DFT results

Task: estimate the r2SCAN with HSE06 band edges result for interstitial Sc in ZnSc2S4 (Fd-3m) (remark: further charges may be stable).
Answer: unpaired electrons (charge +3) 0.00, unpaired electrons (charge +2) 1 and unpaired electrons (charge +1) 0.00

Q: What does r²SCAN give for P on C's site next to S on C's site in C (Fd-3m) (remark: P_C–S_C(+3) may not be converged)?
A: The transition level above valence band (+3/+2) is 0.49 eV.

Q: What does r²SCAN give for a random substitutional alloy of NbS₀.₂₆₇N₀.₇₃₃ (P-6m2)?
A: The mixing energy is 173.2 meV/atom, the interaction parameter is 1.771 eV per shared site, the density is 7.64 g/cm³ and the volume above Vegard's law is 1.0 %.

Task: estimate the DD-RSH-CAM result for Hf on Bi's site in BiSbTe3 (P2/m) (remark: further charges may be stable).
Answer: transition level above valence band (+1/0) 0.49 eV and transition level below conduction band (+1/0) 0.00 eV

Q: What does r²SCAN give for a (001)-oriented surface of Ti(CO₃)₂ (P2₁/c) (top layer half a layer of O, then C, from the bulk band edges)?
A: The ionization potential is 7.8 eV.

Task: estimate the HSE06 result for an O vacancy complexed with an interstitial H atom in theta-Al₂O₃ (remark: the atom fills the vacancy).
Answer: binding energy (positive if they attract) (Fermi level at mid-gap) 2.13 eV

Task: estimate the r2SCAN with HSE06 band edges result for an O vacancy in ferroelectric LiNbO₃ (R3c) (growth conditions giving the lowest defect formation energy) (remark: further charges may be stable).
Answer: formation energy with Fermi level at valence band top (charge +2) -5.62 eV and formation energy with Fermi level at valence band top (charge +1) -1.58 eV

Task: estimate the r2SCAN with HSE06 band edges result for C on N's site in c-Zr3N4 (I-43d) (in equilibrium with the phases into which the crystal would decompose).
Answer: formation energy with Fermi level in mid gap 4.00 eV